Computed values

Within r²SCAN, Sr(SeCN)2 in C2/c is found to have a high-frequency dielectric constant of 3.58. Within PBE, alpha-LiFeO2-type LiInO2 is found to have a high-frequency dielectric constant of 4.47, a min ω_opt(Γ) of 119 1/cm, a max. Gamma-point phonon frequency (incl. LO/TO splitting) of 624 1/cm and a total bandwidth of hyperbolic dispersion of 409 1/cm. BaLaAgCl6 in P3 was studied in r²SCAN, where its high-frequency dielectric constant equals 3.67. Within r²SCAN, Sc2WO6 in P-31m is found to have a high-frequency dielectric constant of 5.67, a min ω_opt(Γ) of 85 1/cm and a max. Gamma-point phonon frequency (incl. LO/TO splitting) of 846 1/cm.